Calculated properties

## the reactant complex of the gas-phase protolysis IrF6 + CH3C(O)OH → Ir(CH3C(O)O)F5 + HF, quartet
PW6B95-D3(BJ)//ωB97X-D3(BJ) results
remark: not checked against measurements; strong spin-orbit coupling is left out
H − H(separated reactants) at 298 K: 11.7 kJ/mol

## the product complex of the gas-phase ligand exchange GeCl3CH2CH3 + Zn(C2H5)2 → GeCl2(CH2CH3)2 + Zn(C2H5)Cl, singlet
ωB97M-V//ωB97X-D3(BJ) results
remark: not checked against measurements
H − H(separated reactants) at 298 K: -136.2 kJ/mol

## the reactant complex of the gas-phase abstraction Pt(MeCp)(CH3)3 + F → Pt(cyclo[C(CH2)CHCHCHCH])(CH3)3 + HF, doublet
PW6B95-D3(BJ)//ωB97X-D3(BJ) results
remark: not checked against measurements
H − H(separated reactants) at 298 K: -184.3 kJ/mol

## intermediate of the gas-phase ligand exchange Ru(CH3)Cp(CO)2 + GeH4 → RuHCp(CO)2 + GeH3CH3, singlet, containing the reactant's Ru–C bond and the product's Ru–H bond but no other reacting bond
ωB97M-V//ωB97X-D3(BJ) results
remark: not checked against measurements
H − H(separated reactants) at 298 K: 178.6 kJ/mol

## the reactant complex of the gas-phase oxidative addition NbCp(CO)3 + H2O → NbHCp(OH)(CO)3, singlet
PW6B95-D3(BJ)//ωB97X-D3(BJ) results
remark: not checked against measurements
H − H(separated reactants) at 298 K: -76.0 kJ/mol

## reactant complex of the gas-phase protolysis Pt(CH3O)(CH3)(cod) + CH3OH → Pt(CH3O)2(cod) + CH4, singlet; cod: 1,5-cyclooctadiene
ωB97M-V//ωB97X-D3(BJ) results
remark: not checked against measurements
H − H(separated reactants) at 298 K: -43.1 kJ/mol

## product complex of the gas-phase ligand exchange V(N(CH3)2)4 + AlCl3 → V(N(CH3)2)3Cl + Al(N(CH3)2)Cl2, spin doublet
r²SCAN-D4//ωB97X-D3(BJ) results
remark: not checked against measurements
H − H(separated reactants) at 298 K: -175.8 kJ/mol

## intermediate of the gas-phase reaction Mo(N(CH3)2)4 + cyclo[OSiH2OSiH2] → Mo(OSiH2OSiH2N(CH3)2)(N(CH3)2)3, singlet, with both the old and the new bonds; second reactant: a molecular model of a siloxane ring of two Si; surface modeled: silica
r²SCAN-D4//ωB97X-D3(BJ) (ωB97X-V for some structures) results
remark: not checked against measurements
H − H(separated reactants) at 298 K: -77.7 kJ/mol

## complex between the products NiBrCl and HCl of the gas-phase NiCl2 + HBr protolysis, spin triplet
PW6B95-D3(BJ)//ωB97X-D3(BJ) results
remark: not checked against measurements
H − H(separated reactants) at 298 K: -47.1 kJ/mol

## reactant complex of the gas-phase protolysis MoO2Br2 + CH3C(O)OH → MoO2(CH3C(O)O)Br + HBr, S = 0
PW6B95-D3(BJ)//ωB97X-D3(BJ) results
remark: not checked against measurements
H − H(separated reactants) at 298 K: -36.0 kJ/mol

## entrance-channel complex of the gas-phase Al(CH3O)2(CH3) + CH3OH → Al(CH3O)3 + CH4 protolysis, S = 0
PBE0-D3(BJ)//ωB97X-D3(BJ) results
remark: not checked against measurements
H − H(separated reactants) at 298 K: -86.8 kJ/mol

## reactant complex of the gas-phase abstraction Cu(Me-amd) + Cl → Cu(CH3NC(CH2)NCH3) + HCl, doublet; Me-amd: N,N'-dimethylacetamidinate
PW6B95-D3(BJ)//ωB97X-D3(BJ) results
remark: not checked against measurements
H − H(separated reactants) at 298 K: -329.1 kJ/mol

## reactant complex of the gas-phase ligand exchange Ru(acac)2(CO)2 + AlCl3 → Ru(acac)Cl(CO)2 + Al(acac)Cl2, singlet; acac: acetylacetonate
ωB97M-V//ωB97X-D3(BJ) results
remark: not checked against measurements
H − H(separated reactants) at 298 K: -148.9 kJ/mol

## complex of Zr(CH3)Cl3 with In(CH3)2Cl formed when ZrCl4 and In(CH3)3 exchange ligands in the gas phase, S = 0
PBE0-D3(BJ)//ωB97X-D3(BJ) results
remark: not checked against measurements
H − H(separated reactants) at 298 K: -69.5 kJ/mol

## entrance-channel complex of the gas-phase PtF6 + PH3 → Pt(PH2)F5 + HF protolysis, spin triplet
r²SCAN-D4//ωB97X-D3(BJ) results
remark: not checked against measurements; strong spin-orbit coupling is left out
H − H(separated reactants) at 298 K: -131.4 kJ/mol

## pre-reactive complex in the gas-phase insertion reaction of Ta(CH3)3Cl2 with SiCl2 to give Ta(SiCl2CH3)(CH3)2Cl2, S = 0
PBE0-D3(BJ)//ωB97X-D3(BJ) results
remark: not checked against measurements
H − H(separated reactants) at 298 K: -19.2 kJ/mol